First-principles data

* clean (0001) surface of ruthenium in comparison with amorphous HfO2 bearing 6.7 OH per square nanometer, initial uptake of HfI4 after the inhibitor 3-hexyne (100 Pa; a layer with a one-molecule gap in each cell wherever it stays), precursor at 10 Pa: transition-state theory on optB88-vdW//r2SCAN+rVV10 (no better than guessing on published processes) (remark: r2SCAN+rVV10 missed its lab check on sticking probabilities; first steps on ideal surfaces, not a film's selectivity; one patch of a glass that a learned potential made; this approach missed its lab check on selectivity; uptake on HfO2 may be too high; uptake on Ru(0001) is rough) lg of the substrate-to-substrate uptake rate ratio, Ru(0001) divided by HfO2, T = 150 °C -3.9, lg of the substrate-to-substrate uptake rate ratio, Ru(0001) divided by HfO2, T = 250 °C -4.0, lg of the substrate-to-substrate uptake rate ratio, Ru(0001) divided by HfO2, T = 350 °C -4.1